First-principles data

Calculations on trigonal S2SeTe3Zn6 (P31m) with PBE yield a bulk modulus of 51 GPa.
With MACE-MPA-0 (machine-learned potential), we obtain for tetragonal yttrium bismuth antimonide (Y2BiSb) (P4/mmm) a bulk modulus of 55 GPa.
With PET-MAD-S 1.6+D3(BJ) (machine-learned potential), we obtain for triclinic AlAsGa3In2P5 (P1) a bulk modulus of 74 GPa.
With PBE, we obtain for orthorhombic ordered Mg0.8Cd0.2O (Immm) a bulk modulus of 145 GPa.
Calculations on In2Al2P3As (Cmm2) with PBE yield a bulk modulus of 67 GPa.
Calculations on tetragonal OSZn2 (P-4m2) with PBEsol+D3 yield a bulk modulus of 97 GPa.
Calculations on orthorhombic Ti-Mo compound TiMo4 (Fmmm) with PET-OMAD-S (machine-learned potential) yield a bulk modulus of 218 GPa.
With LDA, we obtain for cubic ordered ScAs0.25P0.75 (Pm-3m) a bulk modulus of 107 GPa.
With PET-OMat-S (machine-learned potential), we obtain for trigonal C2NbSi (P3m1) a bulk modulus of 186 GPa.
With PET-OMat-S (machine-learned potential), we obtain for monoclinic nickel platinum silicide (NiPt3Si4) (Pm) a bulk modulus of 170 GPa.
Calculations on monoclinic scandium indium yttrium nitride (ScIn5Y2N8) (Pm) with PET-OMat-S (machine-learned potential) yield a bulk modulus of 158 GPa.
With PET-MAD-S 1.6 (machine-learned potential), we obtain for orthorhombic S2SeTeZn4 (Amm2) a bulk modulus of 62 GPa.
With PET-OMat-S (machine-learned potential), we obtain for trigonal Ni-Cu-Al compound NiCu2Al3 (P-3m1) a bulk modulus of 133 GPa.
With PET-MAD-S 1.6+D3(BJ) (machine-learned potential), we obtain for rhombohedral BiI6Sb (R3) a bulk modulus of 11 GPa.
Calculations on monoclinic HgS2Te2Zn3 (Cm) with PBEsol yield a bulk modulus of 55 GPa.
Calculations on rhombohedral Ag2O6SbTa (R-3) with PBE yield a bulk modulus of 173 GPa.
Calculations on monoclinic SeS (selenium monosulfide) (C2) with MACE-MPA-0+D3(BJ) (machine-learned potential) (remark: doubtful: it relaxed to a cell whose proportions differ from the given one's by over 8%) yield a bulk modulus of 16 GPa.
Calculations on monoclinic Ag-Pt-Au compound Ag3PtAu2 (C2) with EAM (force field) yield a bulk modulus of 150 GPa.
With PBEsol, we obtain for trigonal copper indium gallium oxide (Cu2InGaO4) (P-3m1) a bulk modulus of 150 GPa.
With LDA, we obtain for antifluorite dicalcium silicide a bulk modulus of 42 GPa.
Calculations on orthorhombic indium gallium aluminum arsenide (In2GaAlAs4) (Pmm2) with PET-OMat-S (machine-learned potential) yield a bulk modulus of 54 GPa.
Calculations on monoclinic HfN6O3Zr5 (Cm) with MACE-MPA-0+D3(BJ) (machine-learned potential) yield a bulk modulus of 204 GPa.
With PET-MAD-S 1.6 (machine-learned potential), we obtain for orthorhombic ordered Ga0.8Al0.2P (Imm2) a bulk modulus of 79 GPa.
Calculations on Nb2AsP (Imm2) with PBEsol yield a bulk modulus of 190 GPa.
Calculations on hexagonal Co-Cu compound CoCu (P-6m2) with PBEsol yield a bulk modulus of 193 GPa.
Calculations on triclinic GaGeO7ScSi (P1) with r2SCAN yield a bulk modulus of 157 GPa.
With PBE, we obtain for cubic ordered KBr0.75Cl0.25 (Im-3m) a bulk modulus of 17 GPa.
Calculations on monoclinic AsBiS6Sb2 (Cm) with PET-OMat-S+D3(BJ) (machine-learned potential) yield a bulk modulus of 24 GPa.
With r2SCAN, we obtain for zinc-blende indium monophosphide a bulk modulus of 68 GPa. In experiments on it, the bulk modulus is 72.3 GPa (zincblende, 300 K, derived from measured elastic stiffnesses).
With EAM (force field), we obtain for Co2NiCu (I4/mmm) a bulk modulus of 168 GPa.
With PET-MAD-S 1.6 (machine-learned potential), we obtain for rhombohedral hafnium zirconium titanium nitride (HfZr3TiN5) (R3m) a bulk modulus of 216 GPa.
Calculations on rhombohedral COV2 (R-3m) with LDA yield a bulk modulus of 292 GPa.